Compound & Space group & Case & Functional & Remark & Result \\
\hline
WSi2 & I4/mmm, No. 139 & random distribution of interstitial nitrogen, defect-to-lattice-site ratio 5.8:100 & PBEsol & - & typical N–N NN distance 3.70 Å; typical separation of N from its nearest W neighbour 2.05 Å; typical separation of N from its nearest Si neighbour 1.77 Å; typical W–W NN distance 3.14 Å; typical separation of W from its nearest Si neighbour 2.55 Å; typical Si–Si NN distance 2.58 Å \\
ZrN in amorphous form & - & formed by rapid cooling of the melt & PBEsol & a learned potential made the glass & typical spacing between each nitrogen atom and the closest other nitrogen atom 2.79 Å; typical N-to-nearest-Zr distance 2.12 Å; typical spacing between each zirconium atom and the closest other zirconium atom 3.00 Å \\
Rh & Fm-3m, No. 225 & random distribution of interstitial nitrogen, defect-to-lattice-site ratio 12.0:100 & PBEsol & - & typical N–N NN distance 2.95 Å; typical separation of N from its nearest Rh neighbour 1.96 Å; typical Rh–Rh NN distance 2.62 Å \\
Mo & Im-3m, No. 229 & random distribution of interstitial nitrogen, defect-to-lattice-site ratio 12.0:100 & PBEsol & - & typical N–N NN distance 3.50 Å; typical separation of N from its nearest Mo neighbour 1.97 Å; typical Mo–Mo NN distance 2.61 Å \\
Al & Fm-3m, No. 225 & random distribution of interstitial nitrogen, defect-to-lattice-site ratio 5.8:100 & PBEsol & - & typical N–N NN distance 4.66 Å; typical separation of N from its nearest Al neighbour 1.86 Å; typical Al–Al NN distance 2.79 Å \\
TaN & Fm-3m, No. 225 & randomly distributed N vacancies, concentration 24% on the nitrogen sublattice, 12.0 per 100 sites overall & PBEsol & the perfect host distorts too & typical N–N NN distance 2.95 Å; typical separation of N from its nearest Ta neighbour 2.15 Å; typical Ta–Ta NN distance 2.89 Å \\